formula & space group & functional & formation energy from the elements [eV atom⁻¹] & expt. \\
\hline
Cs14Rb4O7 & P-3 & r2SCAN+rVV10 & -0.96 & - \\
CaPb₃Dy₂Ta₂O₁₂ & Pc, no. 7 & DFT-r2SCAN & -2.81 & - \\
Li₆TaTe₄I₃ & R3, no. 146 & DFT-r2SCAN & -1.02 & - \\
1T-germanium disulphide & - & optB86b-vdW & -0.27 & GeS2 (phase not stated): formation enthalpy = -125.4 kJ/mol (298 K) \\
LiSi₁₁B₆ & Cmce, no. 64 & DFT-r2SCAN & -0.04 & - \\
SrIr₂Ge₂ & I4/mmm, no. 139 & r2SCAN+rVV10 & -0.72 & - \\
CuB₄As₃S₂ & I4̄m2, no. 119 & DFT-r2SCAN & -0.18 & - \\
GdRu₂Sb & Fm3̄m, no. 225 & DFT-r2SCAN & -0.39 & - \\
ordered Hf₀.₇₅Zr₀.₂₅O₂ & P1̄, no. 2 & DFT-r2SCAN & -3.77 & - \\
BiAlSe₂ & I4/mcm, no. 140 & DFT-r2SCAN & -0.42 & - \\
fluorite-type NbH2 & Fm-3m & DFT-r2SCAN & -0.27 & - \\
AlMoO₄ & Cmmm, no. 65 & r2SCAN+U & -2.55 & - \\
Mg2IrAg & F-43m & DFT-r2SCAN & -0.09 & - \\
Cs₂TlCuGeTe₄ & P2₁2₁2₁, no. 19 & DFT-r2SCAN & -0.60 & - \\
BaAu₂ & P6/mmm, no. 191 & optB86b-vdW & -0.77 & - \\
vanadium(III) nitride & I4/mmm, no. 139 & DFT-r2SCAN & -1.22 & VN (Fm-3m): formation enthalpy = -52 kcal/mol (298 K) \\
CaB4 & Pnma & r2SCANh & -0.38 & - \\
CuGaGeSiP₄ & I4̄, no. 82 & DFT-HSE06 & -0.30 & - \\
Cd2SiAs4 & I-4 & DFT-r2SCAN & 0.06 & - \\
Ti₂AlC₂ & P6̄m2, no. 187 & DFT-r2SCAN & -0.74 & - \\
Au₃Sn₅P₆ & I4̄3m, no. 217 & r2SCAN+rVV10 & -0.04 & - \\
CoReN₂ & P6₃/mmc, no. 194 & DFT-r2SCAN & 0.07 & - \\
GdYH₂O₂ & Pmc2₁, no. 26 & DFT-r2SCAN & -2.45 & - \\
V₄Au₅N₃ & P6̄m2, no. 187 & DFT-r2SCAN & -0.63 & - \\